Calculated properties

With rev-vdW-DF2, we obtain for the reaction HCN* → CN* + H* on Si-terminated Mo3Si(110) precovered with 17.7 Si per nm² (1.35 nm² cell) (remark: this method missed its lab check on clean surfaces' barriers; the surface itself rearranges; the layer rearranges into a lower form than its reference; the search may have missed a lower arrangement of the layer; the saddle is mainly another motion than the bond's breaking) a reverse barrier referenced to the products adsorbed separately of 0.97 eV.
With r²SCAN+rVV10//rev-vdW-DF2, we obtain for the reaction SiH4* → SiH3* + H* on Mo(321) precovered with 6.3 I per nm² (1.11 nm² cell) (remark: the same calculation in rev-vdW-DF2 missed its lab check on clean surfaces' barriers) a reverse barrier referenced to the products adsorbed separately of 1.33 eV and an ETS relative to the gas-phase reactant of -1.24 eV.
With RPBE//rev-vdW-DF2, we obtain for decomposition of SiH2I2* to SiHI2* + H* on Ni/Si-terminated NiSi(111) preloaded with 1.9 (EtCp)/nm² (surface cell area 1.54 nm²) (remark: the saddle has no imaginary mode on a rigid slab; the top lies below the separated reactants or products) a reverse barrier referenced to the products adsorbed separately of 1.32 eV and an ETS relative to the gas-phase reactant of 0.36 eV.